Computed values

DFT-HSE06 run on θ-Al2O3, vacancy–Ga complex (V_O–Ga_Al), charge +1, spin 1/2, on the Al site with 4 O at a mean 1.77 Å and the O site with 3 Al at a mean 1.83 Å, about Cs symmetry, nucleus: O with 3 Al at 1.75 to 1.89 Å, 3.12 Å from the atom with the most spin, mean of 2 alike (remark: this charge is never the stable one) finished: PAW-sphere p spin population of the atom = 0.012 electrons